DFT results

- cubic NbW [No. 221]: DFT (r2SCAN) ΔEf -0.03 eV per atom
- cubic InSiZr6 [No. 200]: SevenNet-l3i5 (machine-learned potential) ΔEf -0.32 eV per atom
- rhombohedral Br6In2KLa [No. 146]: PET-OMat-S (machine-learned potential) ΔEf -1.57 eV per atom
- Sn6Se2Te3S [C2]: r²SCAN+SOC ΔEf -0.31 eV per atom
- hexagonal CuScSi [No. 194]: rSCAN ΔEf -0.66 eV per atom
- cubic CHf3N3Zr [No. 221]: SOGGA ΔEf -1.78 eV per atom
- tetragonal ordered In0.75Ga0.25P [No. 115]: DFT (LDA) ΔEf -0.25 eV per atom
- Al3As2P [Imm2]: PBEsol+D3 (remark: doubtful: it includes the strain energy of another functional's geometry) ΔEf -0.47 eV per atom
- rhombohedral InSSc2 [No. 166]: DFT (r2SCAN) ΔEf -1.35 eV per atom
- rhombohedral F6GeHg [No. 148]: RPA@r²SCAN ΔEf -2.18 eV per atom
- hexagonal BeCd2STe2 [No. 186]: SCAN (remark: doubtful: it includes the strain energy of another functional's geometry) ΔEf -0.54 eV per atom
- orthorhombic ordered Ba2Zn0.5Cd0.5 [No. 65]: rev-vdW-DF2 ΔEf -0.24 eV per atom